{"compound": "In3Zn", "space_group": "Pnma, No. 62", "method": "r2SCAN meta-GGA", "distance to the convex hull [meV per atom]": 55}
{"compound": "Ti2O(PO4)2", "space_group": "P-1", "system": "V on Ti's site, site 2i at 0.14 0.38 0.31, in the growth that favours it most", "method": "r²SCAN with HSE06 band edges", "defect formation energy at mid-gap [eV]": -0.34}
{"compound": "Bi6AuRh", "space_group": "C2/m, No. 12", "system": "Au-197 Mossbauer data", "method": "r²SCAN+rVV10", "quadrupolar splitting for Au [mm/s]": 0.35, "principal EFG component Vzz at the Au site [×10²¹ V/m²]": 3.27, "Au-site field-gradient asymmetry parameter": 0.23}
{"compound": "BiLa6As4", "space_group": "Cmcm, No. 63", "method": "r²SCAN+rVV10", "principal EFG component Vzz at the Bi site [×10²¹ V/m²]": -20.3, "size of the Bi NMR quadrupolar coupling CQ [MHz]": 207, "position of the highest-frequency peak in the bismuth NQR spectrum [MHz]": 32.5}
{"compound": "CoMoTi6", "space_group": "I4/mmm, No. 139", "method": "r²SCAN + SOC", "magnetocrystalline anisotropy energy [meV per magnetic atom]": 0.018}
{"compound": "SrWON2", "space_group": "P1", "method": "HSE06 + SOC", "ni(600 K) [cm^-3]": 1.8e+14}
{"compound": "Ir2RuHf", "space_group": "P4/mmm, No. 123", "system": "Ir-193 Mossbauer data", "method": "r2SCAN meta-GGA", "quadrupolar splitting for Ir [mm/s]": 1.12, "principal EFG component Vzz at the Ir site [×10²¹ V/m²]": 6.55, "Ir-site field-gradient asymmetry parameter": 0.84}
{"compound": "Hf3Y4O12", "space_group": "P-1, No. 2", "system": "Y(Hf) center, Wyckoff 2i, x = 0.11, y = 0.14, z = 0.91, growth conditions giving the defect its lowest formation energy", "method": "r²SCAN with HSE06 band edges", "defect formation energy at mid-gap [eV]": -0.88}